IrZn8, (100) film, about 8 Å thick ({110} on the underlying cubic axes), with Cd for the outermost Zn
functional: HSE06
theoretical band gap: 0.00 eV

Sc6P3As2Sb (space group C2/m)
functional: vdW-DF2
density of states within about 0.4 eV of the Fermi level: 0.166 states/eV per atom

Re2SeTe3 (space group P-1), neutral Re-on-Se antisite, 36-atom cell, from the pure elements
functional: r²SCAN+rVV10
defect formation energy: 5.54 eV

WPt2Ge3 (space group Pmc21), neutral Ge-site vacancy (next to 2 Ge, 5 Pt and 1 W), 24-site supercell
functional: r²SCAN
density of states within about 0.4 eV of the Fermi level: 0.324 states/eV per atom

RuNi4 (space group Immm), (010) surface, 7.1-Å-thick slab
functional: BEEF-vdW
remark: doubtful: it includes the strain energy of another functional's geometry
surface energy: 2.35 J/m2

PbSnS2 (space group P3m1), neutral S-site vacancy (next to 3 Pb), 36-site supercell
functional: HSE06
density of states within about 0.4 eV of the Fermi level: 0.069 states/eV per atom

Fe3Mo3Co (space group I4mm)
functional: GGA-PBEsol
volume: 12.7 Å³/atom

TlCdSb (space group Pnma)
functional: r²SCAN
density of states within about 0.4 eV of the Fermi level: 0.088 states/eV per atom

ZnIn2SeS3 (space group Cm)
functional: GGA-PBEsol
density: 4.613 g/cm³
mean distance to the nearest neighbour: 2.395 Å
lattice constant a: 7.832 Å
lattice constant b: 7.957 Å
lattice constant c: 5.433 Å
β of the conventional cell: 90.93 °

ZrAuGe2 (space group C2/m), substitutional Cd on the Au site, 1/8 substitution
functional: GGA-PBEsol
density of states within about 0.4 eV of the Fermi level: 0.416 states/eV per atom

ordered Ba0.5Ca0.5Au (space group P4/mmm), (110) surface, 10.6-Å-thick slab
functional: AM05
work function: 1.74 eV

ZrNi4P2 (space group P42/mnm), (001) surface, 8.9-Å-thick slab
functional: GGA-PBEsol
surface energy: 2.29 J/m2

CdHg2SeTe2 (space group Cmc21), (010) surface, 7.8-Å-thick slab
functional: HSE06
electron affinity: 4.04 eV

Pd2Pt2SiGe (space group Imma)
functional: r²SCAN
bulk modulus: 177 GPa

Au4Ag5 (space group I4/mmm), (110) surface, 6.1-Å-thick slab
functional: r²SCAN
surface energy: 0.98 J/m2

NpB2C (space group R-3m), neutral C-on-B antisite defect, 24-site supercell
functional: GGA-PBEsol
largest shift of a host atom: 0.115 Å

Ti6VSb2 (space group P-62m), neutral Sb-on-Ti antisite defect (13-fold site), 27-site supercell
functional: r²SCAN
density of states within about 0.4 eV of the Fermi level: 0.945 states/eV per atom

NbRuCoAl (space group P4mm), neutral Al-on-Nb antisite (next to 1 Al, 8 Co and 5 Nb), 48-atom cell, from the pure elements
functional: GGA-PBEsol
remark: not the ground state
defect formation energy: -0.99 eV

Ru2Rh2NiAl5 (space group P4mm), (110) surface, 6.3-Å-thick slab
functional: r²SCAN
density of states within about 0.2 eV of the Fermi level: 0.471 states/eV per atom

Sc6SeS5 (space group C2/m), (010) surface, 11.0 Å film
functional: HSE06
work function: 2.63 eV

KGaPo2 (space group I4/mcm), (101) surface, 11.0-Å-thick slab
functional: r²SCAN
surface energy: 0.27 J/m2

chalcopyrite CuBS2, substitutional Ni on the Cu site, 1/8 substitution
functional: r²SCAN
net spin moment of the cell: 1 μB
largest spin moment on one atom: 0.779 μB

YAl3C3 (space group P63/mmc), substitutional Zn on the Al site (3-fold site), 1/24 substitution
functional: GGA-PBEsol
theoretical gap between filled and empty levels: 0.000 eV

V3S2 (space group I4/mmm)
functional: rVV10
density of states within about 0.2 eV of the Fermi level: 0.712 states/eV per atom
shear modulus (Hill average): 46.94 GPa
Young's modulus (Hill average): 117.0 GPa
elastic constant C11: 297.2 GPa
elastic constant C12: 78.20 GPa
elastic constant C13: 17.08 GPa

CaPb2Br6, substitutional Te on the Br site (next to 3 Pb) in a sheet, 1/18 substitution
functional: LDA
ionization energy: 6.44 eV

ZrHgS2 (space group C2/c), (100) surface, 6.2-Å-thick slab
functional: GGA-PBEsol
theoretical band gap: 1.05 eV

K3YCl6 (space group R-3)
functional: TM
energy of formation: -2.25 eV/atom

MnFe4Ni2Ga (space group Amm2)
functional: GGA-PBEsol
remark: doubtful
energy of mixing from MnFe6Ga and MnNi6Ga in the P-6m2 structure: 4.492 meV/atom
Poisson's ratio (Hill average): 0.302
longitudinal speed of sound in a polycrystal: 5.859 km/s
transverse speed of sound in a polycrystal: 3.119 km/s
elastic Debye temperature: 466.3 K

Pb2Sn2SeTe3 (space group R-3m), neutral Se-site vacancy, vs. pure elements, 32 atoms/cell
functional: r²SCAN
defect formation energy: 2.45 eV

CsHO (space group Pnma), (100) surface, 11.0 Å film
functional: GGA-PBEsol
theoretical smallest direct gap: 2.795 eV

InAl3As3Sb (space group P3m1)
functional: LDA
mean electron mass: 0.06 m_e

Pt5Zn3 (space group Cmmm)
functional: SCAN
remark: doubtful: it includes the strain energy of another functional's geometry
energy of formation: -0.50 eV/atom